- anatase (TiO$_2$), Cr on the Ti site (Cr$_{Ti}$), overall spin moment 1 μB when the defect charge is +1, 2 μB when it is 0: HSE06 hybrid DFT (remark: the host also self-traps holes; such energies were too low in their lab check) vertical transition energy for radiative hole capture, initial charge state 0 0.18 eV, vertical optical ionization energy, hole to the valence band, initial charge state +1 2.54 eV
- gaseous Al(CH2SiMe3)Cl2, name: dichloro(trimethylsilylmethyl)aluminium: G0W0@ωB97X-D3(BJ)//ωB97X-D3(BJ) E$_B$ of occupied level 1 (numbered from the HOMO, degenerate levels grouped) 10.3 eV
- Ge monovacancy near the interface between Al$_2$O$_3$ and Ge(001), 0.6 Å into the Ge from interface 1, the upper (001) face of Ge against Al2O3, at a site bonded to 2 Ge + 2 O: r2SCAN meta-GGA (remark: one site in one model; one charge is only metastable; includes a wider rearrangement of the stack; the carrier is trapped on other atoms nearby; its rebonding leaves an atom further out short of a bond; not converged with the cell's size; the same calculation in HSE06 missed its lab check) (0/-1) charge transition level above the Ge VBM -0.24 eV
- Ga$_2$O$_3$ with an amorphous structure, O atom (bonded to 3 Ga; 3.16 Å from the defect) at interstitial H (charge +1; as a hydroxyl; nearest metals Ga at 2.3 Å, Ga at 2.4 Å, Ga at 2.7 Å, Ga at 2.7 Å and Ga at 3.0 Å): LAK on r²SCAN geometries (remark: such values missed their lab check; a learned potential made the glass) C_Q(¹⁷O) 6.03 MHz
- bixbyite In$_2$O$_3$ (Ia$\bar{3}$, #206), Re on the In site (Re$_{In}$), on In bonded to 6 O at 2.18 Å on average, magnetization 2 μB per cell at charge +2 and 3 μB per cell at charge +1, not the lowest-energy form at charge +2: DD-r²SCAN (remark: such barriers missed their lab check, and real ones can be far lower) E$_b$ (Marcus), electron capture, q = +2 0.05 eV
- clean GaAs(110), Cl atom (bonded to B; Cl-B 1.90 Å; one of 2 alike) of intact adsorbed BCl3, adsorption density 0.74 nm⁻²: r²SCAN+rVV10 height above the topmost non-hydrogen atom of the adsorbate-free surface 1.3 Å
- product adduct in the gas-phase ligand-exchange reaction of TaH$_2$(CH$_3$)Cl$_2$ with BH$_3$ to give TaH$_3$Cl$_2$ and BH$_2$CH$_3$, spin multiplicity 1: ωB97M-V//ωB97X-D3(BJ) (remark: not checked against measurements) relative enthalpy ΔH at 298 K (isolated reactants taken as zero) -198.7 kJ/mol
- O4 Si1 Zr1 (I4$_1$/amd, #141), P-vacancy pair (P$_{Si}$–Va$_{Si}$), charge 0, spin 1/2, about Cs symmetry, nucleus: Zr with 8 O at 2.11 to 2.26 Å, 2.15 Å from the atom with the most spin: HSE06 hybrid DFT (remark: the isotropic part lacks core polarization) axial hyperfine parameter b of ⁹¹Zr (defined by A∥ = a + 2b) -0.41 MHz
- the reaction 1/3 [CuCl]3(g) + 1/2 CH3CH2OH(g) → Cu(s) + 1/2 CH3CHO(g) + HCl(g): RPBE//rev-vdW-DF2 (remark: this method missed its lab check, putting depositions too far uphill) E$_{elec}$(products) − E$_{elec}$(reactants) 0.38 eV, thermodynamic driving force as ΔG of reaction at 200 °C, each gas at 1 bar -0.14 eV, thermodynamic driving force as ΔG of reaction at 300 °C, each gas at 1 bar -0.22 eV, thermodynamic driving force as ΔG of reaction at 400 °C, each gas at 1 bar -0.30 eV
- 4H-SiC, Cd on the Si site (Cd$_{Si}$), 4H, charge state +1, S = 3/2, hexagonal Si site, approximately C_3v symmetry: r²SCAN on HSE06 geometries total spin population on the C atoms 2.67 electrons, total spin population on the Cd atoms 0.21 electrons, total spin population on the Si atoms 0.11 electrons
- Nb/Zr(0001) (single adatom): transition-state theory on PBEsol (remark: the same calculation in r2SCAN+rVV10 missed its lab check on barriers; probably depends on the cell's size; the prefactor is assumed, and may be tenfold off) rate per path of the adatom exchange mechanism with a surface-layer atom at 25 °C 1.8e+06 s⁻¹, rate per path of the adatom exchange mechanism with a surface-layer atom at 100 °C 2.7e+07 s⁻¹, rate per path of the adatom exchange mechanism with a surface-layer atom at 250 °C 5.7e+08 s⁻¹, rate per path of the adatom exchange mechanism with a surface-layer atom at 400 °C 3.1e+09 s⁻¹
- gaseous Sc(NMe2)3, name: tris(dimethylamido)scandium: B2GP-PLYP-D3(BJ)//ωB97X-D3(BJ) (remark: not checked against measurements) ionization energy without geometry relaxation 7.57 eV, adiabatic IP 7.04 eV, EA_ad 0.26 eV, anion vertical electron detachment energy (VEDE) 0.49 eV